Computed values

Pd12AuGe3 (P4/mmm) was studied in PET-OMat-S (machine-learned potential) (remark: without LO-TO splitting), where its highest-frequency Γ mode without LO–TO splitting equals 209 1/cm.
Within PET-OMat-S (machine-learned potential), CoPt5 (Cmmm) (remark: without LO-TO splitting) is found to have a highest-frequency Γ mode without LO–TO splitting of 185 1/cm.